Relaxed structures from a DFT study of Cr on Si's site at the 30° Shockley partial in Si (Fd-3m)

They can include metastable forms and reference structures, such as a clean host or a free molecule. Learned potentials proposed many of the starting structures, and made any amorphous part.

The defect in the perfect supercell (CrSi575, charge +2, net moment 2.5 μB), relaxed in r2SCAN:
576
Lattice="20.0042 -18.8602 0 20.0042 18.8602 0 0 0 15.3993" pbc="T T T"
Si 20.005 -16.502 0
Si 22.227 -15.719 0
Si 15.559 -13.359 0
Si 22.228 -13.359 0
Si 17.782 -12.575 0
Si 24.45 -12.575 0
Si 11.114 -10.216 0
Si 17.782 -10.216 -0.001
Si 24.451 -10.215 -0.001
Si 13.336 -9.432 0
Si 20.005 -9.433 0
Si 26.674 -9.431 -0.001
Si 13.336 -7.073 0
Si 20.004 -7.073 -0.001
Si 26.663 -7.071 0.005
Si 8.891 -6.288 0
Si 15.558 -6.289 0
Si 22.226 -6.289 0
Si 28.886 -6.286 0.008
Si 8.891 -3.929 0
Si 15.559 -3.93 -0.001
Si 22.227 -3.929 -0.001
Si 28.893 -3.927 0
Si 35.565 -3.928 0.002
Si 4.445 -3.145 0
Si 11.113 -3.145 0
Si 17.781 -3.146 0
Si 24.449 -3.145 0
Si 31.111 -3.133 0.01
Si 4.446 -0.786 0
Si 11.114 -0.787 -0.001
Si 17.782 -0.787 -0.001
Si 24.45 -0.785 0
Si 31.113 -0.774 0.008
Si 37.787 -0.785 0.001
Si 0.001 -0.002 0.001
Si 6.668 -0.002 0
Si 13.336 -0.002 0
Si 20.004 -0.003 0
Si 26.672 -0.001 0.001
Si 33.34 -0.002 0.001
Si 6.668 2.357 -0.001
Si 13.336 2.356 -0.001
Si 20.004 2.357 -0.001
Si 26.672 2.358 0
Si 33.34 2.357 0
Si 8.89 3.14 0
Si 15.559 3.139 -0.001
Si 22.226 3.141 0
Si 28.894 3.143 0.001
Si 35.563 3.142 0.001
Si 8.891 5.499 -0.001
Si 15.56 5.498 -0.001
Si 22.227 5.501 0
Si 28.895 5.502 0
Si 11.113 6.284 0
Si 17.781 6.284 0
Si 24.449 6.285 0.001
Si 31.118 6.285 0.001
Si 11.113 8.642 0
Si 17.783 8.643 -0.001
Si 24.45 8.645 0
Si 13.338 9.416 0.002
Si 20.004 9.428 0.001
Si 26.672 9.429 0.001
Si 13.367 11.767 0.048
Si 20.007 11.787 0
Si 26.673 11.788 0
Si 15.573 12.574 0.005
Si 22.228 12.571 0.001
Si 22.227 14.931 0
Si 17.782 15.716 0.002
Si 18.892 -15.719 1.926
Si 18.893 -13.36 1.925
Si 25.562 -13.359 1.924
Si 14.447 -12.575 1.926
Si 21.115 -12.576 1.925
Si 14.448 -10.216 1.925
Si 21.116 -10.216 1.924
Si 27.784 -10.216 1.924
Si 10.002 -9.431 1.925
Si 16.67 -9.432 1.925
Si 23.338 -9.432 1.925
Si 10.003 -7.072 1.924
Si 16.67 -7.073 1.924
Si 23.333 -7.073 1.926
Si 30.005 -7.074 1.926
Si 12.225 -6.288 1.925
Si 18.892 -6.29 1.925
Si 25.554 -6.287 1.929
Si 32.225 -6.285 1.935
Si 5.557 -3.929 1.925
Si 12.225 -3.93 1.924
Si 18.893 -3.93 1.924
Si 25.56 -3.928 1.926
Si 32.229 -3.927 1.926
Si 7.78 -3.145 1.925
Si 14.447 -3.146 1.925
Si 21.115 -3.146 1.925
Si 27.782 -3.143 1.925
Si 34.451 -3.145 1.926
Si 1.112 -0.786 1.925
Si 7.78 -0.786 1.924
Si 14.448 -0.787 1.924
Si 21.116 -0.786 1.924
Si 27.783 -0.784 1.926
Si 34.452 -0.786 1.926
Si 3.334 -0.002 1.925
Si 10.002 -0.002 1.925
Si 16.67 -0.003 1.924
Si 23.338 -0.002 1.925
Si 30.002 0.007 1.931
Si 36.674 -0.002 1.926
Si 3.335 2.358 1.924
Si 10.002 2.356 1.924
Si 16.671 2.356 1.924
Si 23.339 2.358 1.925
Si 30.004 2.364 1.928
Si 36.674 2.357 1.925
Si 5.557 3.141 1.925
Si 12.225 3.14 1.925
Si 18.892 3.141 1.925
Si 25.561 3.142 1.926
Si 32.229 3.143 1.926
Si 12.225 5.498 1.924
Si 18.893 5.5 1.924
Si 25.561 5.502 1.925
Si 32.229 5.501 1.925
Si 7.78 6.285 1.924
Si 14.449 6.277 1.927
Si 21.115 6.284 1.925
Si 27.783 6.286 1.926
Si 14.451 8.633 1.928
Si 21.116 8.644 1.925
Si 27.784 8.645 1.925
Si 10.002 9.428 1.924
Si 16.67 9.428 1.924
Si 23.338 9.428 1.926
Si 16.682 11.788 1.931
Si 23.34 11.788 1.925
Si 18.901 12.572 1.929
Si 25.562 12.572 1.925
Si 18.895 14.931 1.926
Si 21.117 15.715 1.926
Si 20.005 -16.503 3.85
Si 22.227 -15.719 3.85
Si 15.559 -13.36 3.85
Si 22.227 -13.359 3.849
Si 24.45 -12.575 3.85
Si 11.114 -10.216 3.85
Si 17.782 -10.217 3.849
Si 24.45 -10.216 3.849
Si 20.004 -9.433 3.85
Si 26.672 -9.432 3.849
Si 13.336 -7.073 3.849
Si 20.002 -7.073 3.85
Si 26.671 -7.072 3.85
Si 15.558 -6.289 3.85
Si 8.892 -3.929 3.849
Si 15.559 -3.93 3.849
Si 22.226 -3.929 3.85
Si 28.895 -3.929 3.849
Si 11.114 -3.145 3.85
Si 17.781 -3.147 3.849
Si 4.446 -0.785 3.85
Si 11.114 -0.787 3.849
Si 17.782 -0.788 3.848
Si 37.786 -0.786 3.85
Si 6.668 -0.002 3.85
Si 13.336 -0.003 3.85
Si 20.004 -0.003 3.849
Si 6.669 2.358 3.849
Si 13.336 2.356 3.849
Si 20.005 2.357 3.849
Si 8.891 3.141 3.85
Si 22.227 3.141 3.85
Si 8.891 5.501 3.849
Si 22.228 5.501 3.849
Si 11.114 6.284 3.849
Si 17.782 6.284 3.85
Si 11.113 8.643 3.849
Si 17.782 8.644 3.849
Si 24.451 8.645 3.85
Si 13.335 9.428 3.848
Si 26.674 11.789 3.85
Si 15.558 12.572 3.849
Si 17.781 -12.576 3.85
Si 13.336 -9.432 3.85
Si 8.891 -6.288 3.85
Si 22.223 -6.289 3.851
Si 28.894 -6.288 3.85
Si 35.563 -3.929 3.85
Si 4.446 -3.145 3.85
Si 24.448 -3.145 3.851
Si 31.117 -3.143 3.85
Si 24.449 -0.785 3.85
Si 31.117 -0.784 3.851
Si 0 -0.002 3.85
Si 26.671 -0.001 3.851
Si 33.34 -0.001 3.851
Si 26.672 2.359 3.851
Si 33.34 2.358 3.85
Si 15.559 3.138 3.85
Si 28.893 3.147 3.853
Si 35.562 3.141 3.851
Si 15.561 5.496 3.851
Si 28.894 5.504 3.851
Si 24.45 6.285 3.85
Si 31.118 6.286 3.851
Si 20.004 9.428 3.85
Si 26.672 9.429 3.85
Si 13.336 11.788 3.856
Si 20.01 11.787 3.853
Si 22.23 12.572 3.852
Si 22.229 14.931 3.85
Si 17.782 15.715 3.851
Si 18.892 -15.719 5.775
Si 18.893 -13.36 5.774
Si 25.562 -13.359 5.774
Si 14.447 -12.575 5.775
Si 21.115 -12.576 5.775
Si 14.447 -10.217 5.774
Si 21.116 -10.216 5.774
Si 27.784 -10.216 5.774
Si 10.002 -9.431 5.775
Si 16.67 -9.433 5.775
Si 23.338 -9.432 5.774
Si 10.003 -7.072 5.775
Si 16.668 -7.074 5.774
Si 23.337 -7.072 5.774
Si 30.005 -7.073 5.775
Si 12.225 -6.289 5.775
Si 18.89 -6.29 5.774
Si 25.559 -6.288 5.775
Si 32.227 -6.287 5.776
Si 5.558 -3.928 5.775
Si 12.225 -3.93 5.774
Si 18.892 -3.93 5.774
Si 25.561 -3.929 5.774
Si 32.228 -3.928 5.775
Si 7.78 -3.145 5.775
Si 14.447 -3.146 5.775
Si 21.114 -3.146 5.774
Si 27.784 -3.145 5.775
Si 34.451 -3.145 5.776
Si 1.112 -0.786 5.775
Si 7.78 -0.786 5.774
Si 14.448 -0.788 5.774
Si 21.115 -0.786 5.774
Si 27.784 -0.786 5.775
Si 34.451 -0.786 5.775
Si 3.334 -0.002 5.775
Si 10.003 -0.002 5.775
Si 16.671 -0.006 5.774
Si 23.337 -0.001 5.775
Si 30.005 0 5.775
Si 36.674 -0.003 5.775
Si 3.335 2.358 5.774
Si 10.003 2.357 5.774
Si 16.672 2.353 5.773
Si 23.338 2.358 5.775
Si 30.006 2.359 5.775
Si 36.674 2.357 5.775
Si 5.557 3.142 5.774
Si 12.225 3.141 5.774
Si 18.893 3.14 5.774
Si 25.56 3.143 5.775
Si 32.228 3.142 5.776
Si 12.225 5.5 5.774
Si 18.894 5.5 5.774
Si 25.561 5.502 5.775
Si 32.229 5.501 5.775
Si 7.78 6.285 5.774
Si 14.447 6.284 5.774
Si 21.116 6.284 5.775
Si 27.783 6.288 5.776
Si 14.447 8.644 5.773
Si 21.116 8.644 5.774
Si 27.784 8.646 5.775
Si 10.002 9.428 5.774
Si 16.669 9.428 5.774
Si 23.339 9.428 5.775
Si 16.67 11.787 5.774
Si 23.343 11.788 5.775
Si 18.893 12.571 5.775
Si 25.564 12.572 5.776
Si 18.893 14.931 5.775
Si 21.116 15.715 5.775
Si 20.005 -16.503 7.699
Si 22.227 -15.719 7.7
Si 15.559 -13.36 7.7
Si 22.227 -13.359 7.699
Si 17.781 -12.576 7.7
Si 24.449 -12.576 7.699
Si 11.114 -10.216 7.7
Si 17.782 -10.217 7.699
Si 24.45 -10.216 7.699
Si 13.336 -9.432 7.7
Si 20.004 -9.433 7.699
Si 26.672 -9.432 7.699
Si 13.336 -7.073 7.7
Si 20.002 -7.073 7.698
Si 26.671 -7.072 7.699
Si 8.892 -6.288 7.7
Si 15.558 -6.289 7.7
Si 22.222 -6.289 7.697
Si 28.894 -6.289 7.701
Si 8.891 -3.929 7.7
Si 15.559 -3.931 7.699
Si 22.226 -3.929 7.699
Si 28.895 -3.929 7.7
Si 35.563 -3.929 7.7
Si 4.446 -3.145 7.7
Si 11.114 -3.146 7.7
Si 17.781 -3.147 7.7
Si 24.448 -3.145 7.699
Si 31.117 -3.144 7.7
Si 4.446 -0.785 7.699
Si 11.114 -0.787 7.699
Si 17.782 -0.788 7.699
Si 24.449 -0.785 7.699
Si 31.117 -0.784 7.699
Si 37.786 -0.786 7.7
Si 0 -0.003 7.7
Si 6.668 -0.002 7.7
Si 13.336 -0.003 7.699
Si 20.003 -0.003 7.7
Si 26.671 -0.001 7.699
Si 33.34 -0.002 7.701
Si 6.669 2.358 7.699
Si 13.337 2.355 7.698
Si 20.004 2.357 7.699
Si 26.672 2.359 7.7
Si 33.34 2.357 7.7
Si 8.891 3.141 7.699
Si 15.56 3.136 7.697
Si 22.226 3.141 7.7
Si 28.893 3.145 7.699
Si 35.562 3.141 7.7
Si 8.892 5.5 7.699
Si 15.561 5.494 7.695
Si 22.227 5.501 7.7
Si 28.895 5.503 7.7
Si 11.114 6.284 7.699
Si 17.781 6.284 7.699
Si 24.449 6.285 7.7
Si 31.117 6.286 7.7
Si 11.113 8.643 7.698
Si 17.782 8.644 7.699
Si 24.45 8.645 7.7
Si 13.336 9.428 7.7
Si 20.004 9.427 7.7
Si 26.672 9.429 7.701
Si 13.336 11.787 7.694
Si 20.009 11.787 7.697
Si 26.674 11.788 7.7
Si 15.558 12.572 7.701
Si 22.23 12.572 7.699
Si 22.228 14.931 7.7
Si 17.781 15.714 7.7
Si 18.892 -15.719 9.625
Si 18.893 -13.36 9.624
Si 25.562 -13.359 9.623
Si 14.447 -12.575 9.625
Si 21.115 -12.576 9.624
Si 14.448 -10.216 9.624
Si 21.116 -10.216 9.624
Si 27.784 -10.216 9.623
Si 10.002 -9.432 9.625
Si 16.67 -9.433 9.625
Si 23.338 -9.432 9.624
Si 10.003 -7.073 9.625
Si 16.67 -7.074 9.624
Si 23.333 -7.073 9.621
Si 30.006 -7.074 9.624
Si 12.225 -6.289 9.625
Si 18.892 -6.29 9.625
Si 25.552 -6.288 9.619
Si 32.226 -6.287 9.617
Si 5.557 -3.929 9.625
Si 12.225 -3.93 9.624
Si 18.893 -3.93 9.624
Si 25.559 -3.928 9.623
Si 32.23 -3.929 9.624
Si 7.779 -3.145 9.625
Si 14.447 -3.146 9.625
Si 21.115 -3.146 9.624
Si 27.782 -3.144 9.624
Si 34.451 -3.145 9.625
Si 1.112 -0.786 9.624
Si 7.78 -0.786 9.624
Si 14.447 -0.787 9.624
Si 21.116 -0.786 9.624
Si 27.782 -0.784 9.624
Si 34.452 -0.786 9.625
Si 3.334 -0.002 9.625
Si 10.002 -0.003 9.624
Si 16.67 -0.004 9.624
Si 23.337 -0.002 9.625
Si 30.003 0.005 9.62
Si 36.674 -0.002 9.625
Si 3.335 2.358 9.624
Si 10.002 2.356 9.623
Si 16.67 2.355 9.623
Si 23.338 2.358 9.624
Si 30.005 2.362 9.623
Si 36.675 2.357 9.625
Si 5.557 3.141 9.624
Si 12.225 3.14 9.624
Si 18.892 3.14 9.624
Si 25.56 3.142 9.625
Si 32.229 3.142 9.625
Si 12.225 5.498 9.623
Si 18.893 5.5 9.624
Si 25.561 5.501 9.625
Si 32.229 5.501 9.625
Si 7.78 6.285 9.624
Si 14.45 6.274 9.62
Si 21.115 6.284 9.625
Si 27.783 6.286 9.626
Si 14.451 8.63 9.617
Si 21.116 8.644 9.624
Si 27.784 8.645 9.625
Si 10.002 9.428 9.624
Si 16.67 9.427 9.625
Si 23.338 9.428 9.625
Si 16.68 11.787 9.62
Si 23.34 11.788 9.625
Si 18.901 12.572 9.622
Si 25.562 12.572 9.625
Si 18.894 14.931 9.624
Si 21.116 15.715 9.625
Si 20.005 -16.502 11.549
Si 22.227 -15.719 11.549
Si 15.559 -13.36 11.549
Si 22.227 -13.359 11.549
Si 17.781 -12.576 11.55
Si 24.449 -12.576 11.549
Si 11.114 -10.216 11.55
Si 17.782 -10.216 11.549
Si 24.451 -10.216 11.548
Si 13.336 -9.432 11.55
Si 20.004 -9.433 11.549
Si 26.673 -9.432 11.549
Si 13.336 -7.073 11.549
Si 20.004 -7.073 11.549
Si 26.662 -7.072 11.542
Si 15.558 -6.289 11.55
Si 22.226 -6.289 11.549
Si 28.883 -6.286 11.54
Si 8.891 -3.929 11.549
Si 15.559 -3.93 11.549
Si 22.227 -3.929 11.549
Si 28.893 -3.928 11.549
Si 35.564 -3.929 11.549
Si 11.113 -3.145 11.55
Si 17.781 -3.147 11.549
Si 24.449 -3.145 11.549
Si 31.112 -3.136 11.541
Si 4.446 -0.786 11.549
Si 11.114 -0.787 11.549
Si 17.782 -0.788 11.549
Si 24.45 -0.785 11.549
Si 31.114 -0.777 11.544
Si 37.787 -0.785 11.549
Si 0 -0.002 11.55
Si 6.668 -0.002 11.549
Si 13.336 -0.003 11.549
Si 20.003 -0.003 11.549
Si 6.668 2.357 11.549
Si 13.336 2.356 11.549
Si 20.004 2.357 11.549
Si 26.672 2.358 11.55
Si 33.34 2.357 11.55
Si 8.891 3.14 11.549
Si 15.559 3.139 11.549
Si 22.226 3.141 11.55
Si 8.891 5.499 11.548
Si 15.559 5.497 11.548
Si 22.227 5.501 11.549
Si 28.895 5.502 11.55
Si 11.113 6.284 11.548
Si 17.781 6.283 11.549
Si 11.114 8.642 11.547
Si 17.782 8.643 11.549
Si 24.45 8.645 11.549
Si 13.34 9.413 11.543
Si 20.004 9.427 11.55
Si 13.364 11.764 11.506
Si 20.006 11.787 11.549
Si 26.673 11.788 11.549
Si 15.572 12.573 11.546
Si 22.227 14.931 11.55
Si 17.781 15.715 11.55
Si 8.891 -6.288 11.55
Si 4.445 -3.145 11.55
Si 26.672 -0.001 11.55
Si 33.34 -0.002 11.55
Si 28.894 3.143 11.55
Si 35.563 3.142 11.55
Si 24.449 6.285 11.55
Si 31.117 6.285 11.55
Si 26.672 9.429 11.55
Si 22.228 12.571 11.55
Si 18.895 -15.716 13.475
Si 18.895 -13.358 13.474
Si 25.558 -13.364 13.473
Si 14.447 -12.576 13.475
Si 21.116 -12.575 13.474
Si 14.448 -10.217 13.474
Si 21.117 -10.215 13.473
Si 27.778 -10.227 13.473
Si 10.002 -9.431 13.475
Si 16.67 -9.433 13.475
Si 23.339 -9.431 13.474
Si 10.002 -7.073 13.474
Si 16.67 -7.074 13.474
Si 23.339 -7.072 13.474
Si 29.949 -7.093 13.473
Si 12.225 -6.289 13.475
Si 18.892 -6.289 13.474
Si 25.561 -6.287 13.474
Cr 32.228 -6.285 13.476
Si 5.557 -3.929 13.474
Si 12.225 -3.93 13.474
Si 18.893 -3.93 13.474
Si 25.561 -3.928 13.474
Si 32.228 -3.867 13.476
Si 7.779 -3.145 13.475
Si 14.447 -3.146 13.474
Si 21.115 -3.146 13.474
Si 27.783 -3.144 13.475
Si 34.462 -3.136 13.475
Si 1.111 -0.787 13.474
Si 7.78 -0.786 13.474
Si 14.448 -0.787 13.474
Si 21.116 -0.786 13.474
Si 27.783 -0.785 13.475
Si 34.459 -0.777 13.475
Si 3.333 -0.003 13.475
Si 10.002 -0.002 13.474
Si 16.67 -0.004 13.474
Si 23.338 -0.002 13.475
Si 30.006 -0.001 13.475
Si 36.68 0.004 13.475
Si 3.333 2.356 13.474
Si 10.003 2.357 13.473
Si 16.671 2.355 13.473
Si 23.338 2.358 13.474
Si 30.006 2.358 13.475
Si 36.677 2.362 13.475
Si 5.555 3.138 13.474
Si 12.225 3.142 13.474
Si 18.892 3.14 13.474
Si 25.56 3.142 13.475
Si 32.229 3.141 13.475
Si 12.225 5.501 13.473
Si 18.893 5.5 13.474
Si 25.561 5.502 13.474
Si 32.229 5.5 13.475
Si 7.775 6.277 13.474
Si 14.448 6.283 13.474
Si 21.115 6.284 13.475
Si 27.783 6.286 13.475
Si 14.45 8.641 13.473
Si 21.116 8.644 13.474
Si 27.784 8.645 13.474
Si 9.997 9.416 13.473
Si 16.67 9.427 13.475
Si 23.338 9.428 13.475
Si 16.673 11.785 13.474
Si 23.34 11.788 13.475
Si 18.894 12.57 13.475
Si 25.561 12.572 13.475
Si 18.892 14.93 13.475
Si 21.114 15.714 13.475
